We ran DFT-PBEsol on Pd2AuGa2 [P4/mbm] and found that its bulk elastic modulus is 160 GPa.
When Ta2VFe [Fm-3m] is calculated with HISS, the calculated bandgap energy is 0.00 eV.
We ran DFT-PBEsol on Ni at the Cu position in SrCu2O3 [Cmmm] (1 of 12 replaced) and found that its density of electronic states g(E) within roughly 0.4 eV on either side of the Fermi level is 0.420 states/eV per atom, its spin polarisation of the electronic states near the Fermi level is -4.86 %, its net spin magnetisation per cell is 0.214 μB and its maximum spin magnetic moment on a single atom is 0.134 μB.
When Br at the S position (site 1 of 3) in Ag3AsS4 (silver thioarsenate) [Pmn2_1] (1 of 16 replaced) is calculated with GAM (remark: doubtful: it includes the strain energy of another functional's geometry), the ΔE_sub is -0.15 eV.
We ran SOGGA on the Pb5SnS4Se2 (10-10) surface [P-3m1] (thickness t = 10.9 Å) (remark: doubtful: it includes the strain energy of another functional's geometry) and found that its surface energy is 0.44 J/m².
When the (100) surface of InAl4P2As3 [Imm2] (8.0 Å film) is calculated with DFT-PBEsol, the calculated minimum direct energy gap is 1.234 eV.
When the MgZn2Se3 (100) surface [I-4m2] (thickness t = 4.0 Å) is calculated with hybrid DFT (HSE06), the electron affinity is 3.10 eV.
We ran DFT (r2SCAN) on the InGa3AsSb3 (010) surface [Cm] (thickness t = 8.3 Å) and found that its electron work function is 4.47 eV.
We ran DFT-PBEsol on Mo at the Sc position (8-fold site) in Sc5Ge3 [P6_3/mcm] (1 of 20 replaced) and found that its ΔE_sub is 1.14 eV.
We ran PBEsol+DMFT on Ti at the Mn position (site 1 of 3) in MnGa [R-3m] (1 of 13 replaced) and found that its largest long-lived d-shell local moment in the paramagnetic state is 1.828 μB and its largest instantaneous d-shell moment m_inst is 2.595 μB.
We ran DFT (r2SCAN) on PtNi6Cu [P4/mmm] and found that its mean atomic volume is 11.3 A^3/atom.
When CdInGaSe2Te2 [C2] is calculated with DFT-PBEsol, the harmonic average of the effective mass of holes over crystal directions is 0.195 m_0.